Simulation summary

Q: What does PBEsol give for the (101) surface of CoNi2Ga3 in P4/mmm (10.7 Å film)?
A: The E_vac − EF is 4.4 eV.

Task: estimate the MACE-MPA-0 (machine-learned potential) result for TaAgPdCu in P4/nmm.
Answer: ΔE_mix vs. P4/mmm TaAg2Cu and P4/mmm TaPd2Cu 7.943 meV per atom

Task: estimate the SevenNet-0 (machine-learned potential) result for Rb2CaZn2Se3S in Cm.
Answer: enthalpy of formation -1.2 eV/atom

Q: What does r²SCAN give for the (110) surface of CrCo5Al4 in P4/mmm (8.0 Å film)?
A: The density of states within about 0.2 eV of the Fermi energy is 0.543 states/eV per atom, the degree of spin polarisation around EF is 14.55 % and the largest local magnetic moment (spin contribution) is 2.444 μB.

Q: What does PBEsol give for gold incorporated on the nickel sublattice (next to 6 Al and 6 Ni) in Ni5Al3 in Cmmm (site fraction 1/20)?
A: The ΔE_sub is 0.7 eV.

Task: estimate the LDA+U result for a (11-20) slab of SmCuSi in P63/mmc (thickness t = 4.1 Å).
Answer: E_vac − EF 3.9 eV

Task: estimate the rVV10 result for LaTe2S in Cmcm.
Answer: atomic volume 30 Å³ per atom

Q: What does evGW@r2SCAN give for SnGe3SeTe3 in Pm?
A: The theoretical widest band gap in the vicinity of the Fermi level is 0.472 eV and the theoretical occupied-unoccupied gap is 0.472 eV.

Q: What does HSE06+BSE give for SrAl2Ge2O8 in P-3?
A: The binding energy of the first direct exciton is 1.165 eV, the lowest dipole-allowed exciton energy is 4.669 eV and the n at 589 nm including e–h interaction is 1.688.

Task: estimate the r²SCAN result for a neutral C vacancy (3-fold site) in CaC4O4 in I41/amd (36-atom cell, from the pure elements).
Answer: energy of formation 1.4 eV

Q: What does rev-vdW-DF2 give for the (100) surface of AgInSe2 in Pna21 (14.6 Å film) (remark: doubtful: it includes the strain energy of another functional's geometry)?
A: The surface energy σ is 0.4 J/m2.

Q: What does r²SCAN give for Rh3CuZn2 in Cmmm?
A: The length of lattice vector a is 4.213 angstrom, the b-axis lattice constant is 12.63 angstrom, the c-axis length is 5.918 angstrom, the density is 10.61 g/cm3, the mean nearest-neighbour (NN) spacing is 2.564 angstrom and the separation of the closest pair of atoms is 2.555 angstrom.

Task: estimate the r²SCAN result for a (11-20) slab of CuGe in P63/mmc (thickness t = 11.3 Å).
Answer: E_vac − EF 4.7 eV

Task: estimate the GAM result for carbon incorporated on the oxygen sublattice (next to 5 Hf and 1 Zr) in Hf3ZrO in P1 (site fraction 1/6) (remark: doubtful: it includes the strain energy of another functional's geometry).
Answer: ΔE_sub 3.6 eV

Q: What does PET-OMat-S+D3(BJ) (machine-learned potential) give for AgInSTe in Cc?
A: The VRH shear modulus G is 13.23 GPa, the Young's modulus (Voigt–Reuss–Hill average) is 36.17 GPa, the Poisson's ratio (Voigt–Reuss–Hill average) is 0.367, the vL (polycrystal) is 3.353 km/s, the polycrystalline transverse sound velocity is 1.538 km/s and the θD from elastic constants is 169.2 K.

Task: estimate the r2SCAN+D4 result for a neutral nitrogen interstitial defect in Sr5Cu2O8 in I4/mmm (periodic cell with 45 atoms).
Answer: theoretical occupied-unoccupied gap 0.077 eV

Q: What does HSE06 give for PbFCl-type CaHCl in P4/nmm?
A: The length of lattice vector a is 3.799 angstrom and the c-axis length is 7.056 angstrom.
When CaHCl (P4/nmm) is measured, a = 3.851, c = 6.861 Å (PbFCl type).

Task: estimate the HSE06 result for phosphorus incorporated on the oxygen sublattice (next to 1 Nb and 2 V) in VNbO4 in I-4m2 (site fraction 1/20).
Answer: total spin magnetic moment of the cell 7 μB and largest local magnetic moment (spin contribution) 1.651 μB

Task: estimate the BEEF-vdW result for Cd substituting for Zn in Hf4ZnN3 in P63/mmc (1 in 6).
Answer: density of states within about 0.4 eV of the Fermi energy 0.348 states/eV per atom

Q: What does PBEsol give for a neutral Sc vacancy in Sc2IrCo in Fm-3m (32-atom cell)?
A: The density of states within about 0.4 eV of the Fermi energy is 0.510 states/eV per atom and the largest local magnetic moment (spin contribution) is 0.000 μB.

Q: What does r²SCAN give for W substituting for V in Ta2VMoC2 in P3m1 (1 in 4)?
A: The density of states within about 0.4 eV of the Fermi energy is 0.401 states/eV per atom.

Q: What does MS0 give for VPdTe4 in Cm?
A: The net magnetic moment μ is 0.2 μB per atom.

Q: What does r²SCAN give for Ni substituting for Fe in TiFePt2 in P4/mmm (1 in 8) (remark: doubtful)?
A: The density of states within about 0.4 eV of the Fermi energy is 0.458 states/eV per atom, the degree of spin polarisation around EF is -64.76 %, the total spin magnetic moment of the cell is 13.06 μB and the largest local magnetic moment (spin contribution) is 2.862 μB.

Task: estimate the PBEsol result for a (001) slab of Ag4Cu3 in I4/mmm (thickness t = 12.6 Å).
Answer: E_vac − EF 4.4 eV

Task: estimate the HSE06 result for a (11-20) slab of Ni3Cu in R-3m (thickness t = 6.2 Å).
Answer: net magnetic moment μ 0.6 μB per atom

Task: estimate the r2SCAN+D3(BJ)-ATM result for a (001) slab of CsClF2 in Pnnm (thickness t = 9.7 Å).
Answer: E_vac − E_CBM 2.7 eV

Task: estimate the PBEsol result for sodium incorporated on the cadmium sublattice in AgCdAlTe3 in Cm (site fraction 1/6).
Answer: ΔE_sub -0.2 eV

Task: estimate the HSEsol result for Al substituting for Zn (9-fold site) in Pt2Zn3Ge2 in P63/mmc (1 in 18).
Answer: density of states within about 0.4 eV of the Fermi energy 0.226 states/eV per atom

Task: estimate the HSE03+SOC result for a (100) slab of BaPt2Al2 in P4/nmm (thickness t = 8.9 Å) (remark: doubtful).
Answer: density of states within about 0.2 eV of the Fermi energy 0.396 states/eV per atom

Task: estimate the r2SCAN-L result for In2SnS in I-42d.
Answer: theoretical occupied-unoccupied gap 0.000 eV

Task: estimate the HISS+SOC result for a (101) film of Sc2O (about 12 Å thick, with Ga for the outermost Sc).
Answer: theoretical band gap Eg 0.0 eV

Q: What does r2SCAN+rVV10 give for rhenium incorporated on the indium sublattice in orthorhombic LaInO3 (site fraction 1/8)?
A: The theoretical widest band gap in the vicinity of the Fermi level is 2.249 eV and the theoretical occupied-unoccupied gap is 0.459 eV.